Calculated properties

Task: estimate the DFT-r2SCAN result for MnFe3 in P4/mmm.
Answer: magnetic moment 1.25 μ_B/atom

Task: estimate the DFT-r2SCAN result for beta-copper(II) orthovanadate.
Answer: magnetic moment 0.00 μ_B/atom